Computed values

monoclinic hafnia (P21/c, monoclinic), (S(O)–S(O)) defect complex, 0 charge state, on the oxygen site with 3 hafnium neighbors between 2.04 and 2.14 Å by r2SCAN meta-GGA (remark: such values missed their lab check, which had only other elements; the frozen core may make Hf's shifts 10 to 20% too large) → Hf 4f binding energy shift relative to defect-free bulk in the initial-state approximation (single atom 1.9 Å from the defect centre) -0.25 eV, Hf 4f binding energy shift relative to defect-free bulk in the initial-state approximation (single atom 2.7 Å from the defect centre) 0.05 eV, Hf 4f binding energy shift relative to defect-free bulk in the initial-state approximation (single atom 2.8 Å from the defect centre) 0.12 eV, Hf 4f binding energy shift relative to defect-free bulk in the initial-state approximation (single atom 3.0 Å from the defect centre) 0.22 eV, Hf 4f binding energy shift relative to defect-free bulk in the initial-state approximation (single atom 3.9 Å from the defect centre) -0.05 eV, Hf 4f binding energy shift relative to defect-free bulk in the initial-state approximation (single atom 4.7 Å from the defect centre) 0.23 eV
Br substituting for one Mo atom at a depth of 1.2 Å in Si-terminated hexagonal MoSi2(10-11), Br does not stay on-site when relaxed by rev-vdW-DF2 (remark: this method missed its lab check on pure metals; metastable, as the impurity lies lower away from the site) → Br_Mo defect formation energy with chemical potentials fixed by gas-phase HBr minus ½ H2 for Br and the elemental solid for Mo 1.13 eV
Al(CH3)2 adsorbed at 7.3 I nm⁻² precoverage on the Al-terminated γ-TiAl(110) surface, periodic surface cell of 1.37 square nanometres by rev-vdW-DF2 (remark: the surface itself rearranges; the layer rearranges into a lower form than its reference; an adsorbed state may be short-lived; the layer has a lower arrangement that the search missed; the search may have missed a lower arrangement of the layer; may include a further rebuilding of the surface) → Bader charge on the adsorbate (net) 0.74 e, adsorption-induced work function change -0.14 eV, upper end of the adsorbate's harmonic vibrational spectrum 3012 1/cm
zincblende cadmium telluride (F-43m, cubic), point defect Pd(Cd) by r2SCAN+rVV10 with HSE06 band edges → max. stable charge state q 1 e
reaction RhCp(CO)2* → Rh(cyclo[CCHCHCHCH])(CO)2* + H* on Rh(211) precovered with 1.7 (Cp) per nm², periodic surface cell of 1.78 square nanometres by harmonic transition-state theory on rev-vdW-DF2 (remark: this method missed its lab check on clean surfaces' barriers; the layer rearranges into a higher form than its reference, and a lower one may exist; the search may have missed a lower arrangement of the layer; the barrier may be too low, as DFT didn't follow the whole path; DFT didn't follow the whole path; the saddle is mainly another motion than the bond's breaking; may be too fast, as any rise to the separated fragments isn't counted) → log10 of the unblocked reaction probability per gas-surface encounter at 300 °C (no blocking by the layer) 0.0
A-type lanthana, (V(O)–Zr(La)) defect complex, lowest-energy structure taken separately for each charge by r2SCAN meta-GGA (remark: the supercell may bias an open shell's anisotropy; not checked against measurements) → lowest principal elastic dipole moment at charge +2 and E_F = E_v (positive sign: defect expands the lattice) -13.4 eV, elastic dipole tensor, middle principal component, q = +2, E_F at VBM, positive if the defect expands the lattice -13.3 eV, largest principal value of the elastic dipole tensor in charge state +2 with the Fermi level at the VBM (positive for lattice expansion) -0.9 eV
SnO2 in non-crystalline form, one He atom, at one cell's bottleneck, in a ring of 4 Sn and 4 O atoms, centred 1.56 Å from the nearest atom of the undisturbed glass, closest contacts He to O 1.96 Å and He to O 1.98 Å by r2SCAN on r2SCAN+rVV10 geometries (remark: not checked against measurements; a learned potential made the glass) → E_a for permeation (highest transition state on the easiest route through the glass vs. the free gas) 1.87 eV, energy barrier for diffusion along the easiest path through the glass (highest point minus lowest-energy site) 1.37 eV
w-aluminum nitride, (S(N)–B(Al)) defect complex, charge -1, Cs symmetry, atom: the defect's B, with 3 N and 2 Al as neighbours by r2SCAN meta-GGA → on-site force constant along the stiffest axis (all other atoms fixed) 19.0 eV/Å², second-largest eigenvalue of the single-atom Hessian (all other atoms frozen) 14.3 eV/Å², lowest eigenvalue of the single-atom Hessian (all other atoms frozen) 12.5 eV/Å²
a-In–Ga–Zn–O with cation ratio In:Ga:Zn = 3:2:1, In atom (neighbours O at 2.13, 2.14, 2.19 and 2.23 Å; H at 1.83 Å; nearest metal Ga at 2.96 Å; 1.83 Å from the defect) at an O vacancy holding one H (charge -1; as H on metal; the missing O was bonded to 2 In and 1 Ga; nearest metals Ga at 1.7 Å, In at 1.8 Å, In at 2.2 Å, Ga at 3.1 Å and Ga at 3.4 Å) by r2SCAN ΔSCF (remark: not checked against measurements; a learned potential made the glass; it may ionize in a larger cell; metals trap two of the electrons, and in HSE06 such forms are almost never as stable as charge +1; without the cell's charged background, about 0.2 eV higher per unit of positive charge) → XPS chemical shift ΔE_b of the In 3d level relative to its mean in the defect-free film 0.07 eV
the aqueous cleavage of the Ge-Se bond of GeH2(OH)-SeGeH3 (a cluster model of GeSe) by OH⁻, 3 further explicit waters, etchant at 1 mol/L, direct path with no adduct by r2SCAN-D4/SMD//B3LYP-D4 (remark: this method missed its lab check; the change with temperature is unreliable) → log10 of the reaction rate per bond in 1/s from the Eyring equation at 80 °C with 1 M etchant 6.5
tetragonal hafnium silicate (HfSiO4) (I41/amd, tetragonal), vanadium substitutional on hafnium, M_tot = 1 μ_B at q = 0, M_tot = 2 μ_B at q = -1 by DD-r2SCAN (remark: the carrier changes its orbital on the way; such barriers missed their lab check, and real ones can be far lower) → nonradiative hole capture barrier in the Marcus approximation, charge state -1 before capture 0.46 eV
amorphous In-Ga-Zn oxide (In:Ga:Zn = 10:1:1), O atom (neighbours In at 2.04 Å (which has 6 O), In at 2.12 Å (6 O), In at 2.13 Å (6 O); 3.47 Å from the defect) at an O vacancy holding one H (charge +1; as H on metal; the missing O was bonded to 4 In; nearest metals In at 2.0 Å, In at 2.5 Å, In at 2.6 Å, In at 3.4 Å and In at 4.2 Å) by r2SCAN meta-GGA (remark: not checked against measurements; a learned potential made the glass; without the cell's charged background, about 0.2 eV higher per unit of positive charge; with the core hole its sign may differ) → ΔE_B(O 1s, initial state) with respect to the pristine-film O average -0.44 eV, initial-state ΔBE(O 1s) vs. the same atom without the defect -0.26 eV
I/Au(100) with 11.9 I atoms nm⁻² adsorbed on the originally clean surface, reaction 1/2 I2(g) → I(surface), in-plane supercell area: 1.34 nm2 by r2SCAN+rVV10 (remark: this method missed its lab check; a lower structure may exist; a rebuilt layer, which a real surface needn't reach) → coverage-averaged reaction energy, 0 → this coverage -0.87 eV, mean reaction energy between 8.9 nm⁻² and this coverage -0.49 eV
dissociative ionization of gaseous Nb(SiH3)F4 to NbF4⁺ + SiH3 + 2e⁻ by electron impact by CCSD(T)//ωB97X-D3(BJ) (remark: not checked against measurements) → thermochemical onset at 0 K 10.02 eV
clean (10-10)-oriented GaN surface, Mo atom (bonded to 6 C, and to Ga of the surface) of intact adsorbed Mo(CO)6, surface concentration Γ = 1.01 nm⁻² by r2SCAN on r2SCAN+rVV10 geometries → net Bader charge of the molybdenum atom in the ground state 1.36 e, final-state partial charge on Mo from Bader analysis, including the charge of the core hole 1.04 e, Bader electron gain ΔN of the adsorbate in response to core ionization (overestimates the transferred charge) 0.32
Ni_Ru at the Σ5 (210)[001] STGB of CsCl-type RuAl, one segregated atom for every 1.19 nm² of boundary by r2SCAN meta-GGA (remark: not checked against measurements) → segregation energy at the most stable site, relative to a substitutional site in bulk RuAl (negative = favorable segregation) 0.12 eV